transition-state theory on r2SCAN+rVV10 gives the reaction Ge-Se + HF → Ge-F + H-Se of one molecule with one Ge-Se bond in amorphous GeSe (at one 2.37 Å bond picked for a low transition state, with the attacked Ge bonded to 2 Se and 2 Ge, and the leaving Se to 2 Ge at an angle of 113° to the bond) (remark: not checked against measurements; a learned potential made the glass; other bonds change too; the highest of 2 saddles; the attacked bond doesn't fully break; no tunnelling or back reaction) a log10 of the frequency factor in s⁻¹ at 900 °C, zero-point term included of 13.2. transition-state theory on r2SCAN+rVV10 predicts that the reaction Ge-Se + HF → Ge-F + H-Se of one molecule with one Ge-Se bond in vitreous GeSe2 (for cleavage of one 2.44 Å bond selected for a low transition-state energy, where the attacked Ge has 2 Se neighbors and the departing Se has 2 Ge neighbors, with an Ge–Se–Ge angle of 94°) (remark: not checked against measurements; a learned potential made the glass; the attacked bond doesn't fully break; no tunnelling or back reaction) has a log10 of the frequency factor in s⁻¹ at 900 °C, zero-point term included of 12.5. transition-state theory on r2SCAN+rVV10 gives the reaction Si-O + HCl → Si-Cl + H-O of one molecule with one Si-O bond in SiO2 (amorphous, ordinary density, from bond switching) (one representative site, d(Si–O) = 1.62 Å, ∠Si–O–Si = 156°, attacked Si bound to 4 O, leaving O to 2 Si) (remark: not checked against measurements; the glass is a bond-switching model; the attacked bond doesn't fully break; no tunnelling or back reaction) a log10 of the frequency factor in s⁻¹ at 25 °C, zero-point term included of 10.6, a log10(k/s⁻¹) at 400 °C, with the molecule already next to the bond of -4.7, a log10 of the reaction rate per bond in s⁻¹ at 400 °C, in equilibrium with the gas at 1 bar of -8.3, a log10 of the frequency factor in s⁻¹ at 400 °C, zero-point term included of 11.2, a log10(k/s⁻¹) at 900 °C, with the molecule already next to the bond of 2.3 and a log10 of the reaction rate per bond in s⁻¹ at 900 °C, in equilibrium with the gas at 1 bar of -2.3. transition-state theory on r2SCAN+rVV10 gives the reaction B-N + H2S → B-SH + H-N of one molecule with one B-N bond in amorphous BN with sp² bonding (for one representative 1.51 Å B–N bond, attacked B coordinated by 3 N, leaving N by 3 B, at 102° and 125° to the breaking bond) (remark: not checked against measurements; the glass is a bond-switching model; the highest of 3 saddles; rough, as the saddle's unstable mode wasn't resolved; a higher saddle may lie on the way; no tunnelling or back reaction) a log10 of the frequency factor in s⁻¹ at 25 °C, zero-point term included of 11.6, a log10(k/s⁻¹) at 400 °C, with the molecule already next to the bond of -10.7, a log10 of the reaction rate per bond in s⁻¹ at 400 °C, in equilibrium with the gas at 1 bar of -18.3, a log10 of the frequency factor in s⁻¹ at 400 °C, zero-point term included of 12.0, a log10(k/s⁻¹) at 900 °C, with the molecule already next to the bond of -0.9 and a log10 of the reaction rate per bond in s⁻¹ at 900 °C, in equilibrium with the gas at 1 bar of -8.5. transition-state theory on r2SCAN+rVV10 gives the reaction Si-O + H2S → Si-SH + H-O of one molecule with one Si-O bond in amorphous phosphosilicate with a 1:8 phosphorus-to-silicon atom ratio (represented by Si32P4O74) (for cleavage of one 1.62 Å bond selected for a low transition-state energy, where the attacked Si has 4 O neighbors and the departing O has 2 Si neighbors, with an Si–O–Si angle of 132°) (remark: not checked against measurements; the glass is a bond-switching model; no tunnelling or back reaction) a log10 of the frequency factor in s⁻¹ at 900 °C, zero-point term included of 12.8. transition-state theory on r2SCAN+rVV10 gives the reaction Si-Si + HCl → Si-Cl + H-Si of one molecule with one Si-Si bond in amorphous SiO_x (x = 1.5) in a supercell of composition Si44O66 (for a typical Si–Si bond of 2.33 Å, with 3 O and 1 Si neighbors on the attacked atom and 1 O and 3 Si on the leaving atom, whose other bonds make angles of 104°, 108° and 114° with this bond) (remark: not checked against measurements; the glass is a bond-switching model; other bonds change too; no tunnelling or back reaction) a log10 of the frequency factor in s⁻¹ at 25 °C, zero-point term included of 12.3, a log10(k/s⁻¹) at 400 °C, with the molecule already next to the bond of -1.3, a log10 of the reaction rate per bond in s⁻¹ at 400 °C, in equilibrium with the gas at 1 bar of -6.3, a log10 of the frequency factor in s⁻¹ at 400 °C, zero-point term included of 11.9, a log10(k/s⁻¹) at 900 °C, with the molecule already next to the bond of 4.1 and a log10 of the reaction rate per bond in s⁻¹ at 900 °C, in equilibrium with the gas at 1 bar of -1.2. transition-state theory on r2SCAN+rVV10 predicts that the reaction Si-N + HBr → Si-Br + H-N of one molecule with one Si-N bond in vitreous Si4O5N2 (one representative 1.73 Å bond, attacked Si coordinated by 2 O and 2 N, leaving N by 3 Si at 123° and 125° to that bond) (remark: not checked against measurements; a learned potential made the glass; rough, as the saddle's unstable mode wasn't resolved; the attacked bond doesn't fully break; no tunnelling or back reaction) has a log10 of the frequency factor in s⁻¹ at 25 °C, zero-point term included of 12.8, a log10(k/s⁻¹) at 400 °C, with the molecule already next to the bond of 8.2, a log10 of the reaction rate per bond in s⁻¹ at 400 °C, in equilibrium with the gas at 1 bar of -6.6, a log10 of the frequency factor in s⁻¹ at 400 °C, zero-point term included of 12.5, a log10(k/s⁻¹) at 900 °C, with the molecule already next to the bond of 9.9 and a log10 of the reaction rate per bond in s⁻¹ at 900 °C, in equilibrium with the gas at 1 bar of -1.8. transition-state theory on r2SCAN+rVV10 predicts that the reaction Si-O + NH3 → Si-NH2 + H-O of one molecule with one Si-O bond in vitreous Y2Si2O7 (single site picked for low TS energy, d(Si–O) = 1.61 Å, attacked Si coordination 4 O, leaving O coordination 1 Si + 2 Y, angles to the bond at that O = 88°, 141°) (remark: not checked against measurements; a learned potential made the glass; other bonds change too; the highest of 2 saddles; includes the molecule's move from another atom, where it may react more easily; the attacked bond doesn't fully break; no tunnelling or back reaction) has a log10 of the frequency factor in s⁻¹ at 25 °C, zero-point term included of 14.4, a log10 of the frequency factor in s⁻¹ at 400 °C, zero-point term included of 13.8 and a log10 of the frequency factor in s⁻¹ at 900 °C, zero-point term included of 13.6. transition-state theory on r2SCAN+rVV10 gives the reaction Si-C + CH3OH → Si-OCH3 + H-C of one molecule with one Si-C bond in amorphous SiC:H dielectric whose H atomic fraction is 42% (represented by Si40C44H60) (for one 1.89 Å Si–C bond giving a low product, where the attacked Si has 4 C nearest neighbours and the leaving C has 1 H and 3 Si at 84°, 113° and 116° to the bond) (remark: not checked against measurements; the glass is a bond-switching model; no tunnelling or back reaction) a log10 of the frequency factor in s⁻¹ at 25 °C, zero-point term included of 12.8, a log10(k/s⁻¹) at 400 °C, with the molecule already next to the bond of -0.3, a log10 of the reaction rate per bond in s⁻¹ at 400 °C, in equilibrium with the gas at 1 bar of -9.6, a log10 of the frequency factor in s⁻¹ at 400 °C, zero-point term included of 12.5, a log10(k/s⁻¹) at 900 °C, with the molecule already next to the bond of 5.1 and a log10 of the reaction rate per bond in s⁻¹ at 900 °C, in equilibrium with the gas at 1 bar of -3.8. transition-state theory on r2SCAN+rVV10 gives the reaction Si-O + HCl → Si-Cl + H-O of one molecule with one Si-O bond in Si28B6P4O75 model of BPSG with three B and two P for every 14 Si (one representative site, d(Si–O) = 1.6 Å, ∠Si–O–Si = 138°, attacked Si bound to 4 O, leaving O to 2 Si) (remark: not checked against measurements; the glass is a bond-switching model; rough, as the saddle's unstable mode wasn't resolved; the attacked bond doesn't fully break; no tunnelling or back reaction) a log10 of the frequency factor in s⁻¹ at 900 °C, zero-point term included of 11.9. transition-state theory on r2SCAN+rVV10 predicts that the reaction Ge-S + HCl → Ge-Cl + H-S of one molecule with one Ge-S bond in amorphous GeS2 (at one 2.22 Å bond picked as typical, with the attacked Ge bonded to 4 S, and the leaving S to 2 Ge at an angle of 106° to the bond) (remark: not checked against measurements; a learned potential made the glass; no tunnelling or back reaction) has a log10 of the frequency factor in s⁻¹ at 900 °C, zero-point term included of 12.9. transition-state theory on r2SCAN+rVV10 gives the reaction Si-N + CH3OH → Si-OCH3 + H-N of one molecule with one Si-N bond in amorphous SiOCN with 11% H (modelled as Si40O40N18C10H14) (at one 1.74 Å bond picked as typical, with the attacked Si bonded to 2 O and 2 N, and the leaving N to 3 Si at angles of 107° and 124° to the bond) (remark: not checked against measurements; the glass is a bond-switching model; no tunnelling or back reaction) a log10 of the frequency factor in s⁻¹ at 900 °C, zero-point term included of 10.8. transition-state theory on r2SCAN+rVV10 predicts that the reaction Al-O + H2 → Al-H + H-O of one molecule with one Al-O bond in vitreous Al2SiO5 (for one representative 1.74 Å Al–O bond, attacked Al coordinated by 4 O, leaving O by 3 Al, at 100° and 129° to the breaking bond) (remark: not checked against measurements; a learned potential made the glass; other bonds change too; the attacked bond doesn't fully break; a higher saddle may lie on the way; no tunnelling or back reaction) has a log10 of the frequency factor in s⁻¹ at 25 °C, zero-point term included of 13.2, a log10 of the frequency factor in s⁻¹ at 400 °C, zero-point term included of 12.9 and a log10 of the frequency factor in s⁻¹ at 900 °C, zero-point term included of 12.7. transition-state theory on r2SCAN+rVV10 predicts that the reaction Si-Si + HCl → Si-Cl + H-Si of one molecule with one Si-Si bond in amorphous SiO_x (x = 1.75) in a supercell of composition Si40O70 (for a typical Si–Si bond of 2.34 Å, with 3 O and 1 Si neighbors on the attacked atom and 3 O and 1 Si on the leaving atom, whose other bonds make angles of 102°, 115° and 120° with this bond) (remark: not checked against measurements; the glass is a bond-switching model; other bonds change too; the highest of 2 saddles; no tunnelling or back reaction) has a log10 of the frequency factor in s⁻¹ at 900 °C, zero-point term included of 11.7. transition-state theory on r2SCAN+rVV10 gives the reaction Al-O + H2 → Al-H + H-O of one molecule with one Al-O bond in vitreous Zr2Al2O7 (single site chosen for a low-energy product: bond length 1.81 Å, Al under attack bound to 5 O, departing O bound to 2 Al and 1 Zr with angles of 104° and 136° to that bond) (remark: not checked against measurements; a learned potential made the glass; the attacked bond doesn't fully break; no tunnelling or back reaction) a log10 of the frequency factor in s⁻¹ at 25 °C, zero-point term included of 13.7, a log10 of the frequency factor in s⁻¹ at 400 °C, zero-point term included of 13.3 and a log10 of the frequency factor in s⁻¹ at 900 °C, zero-point term included of 13.1.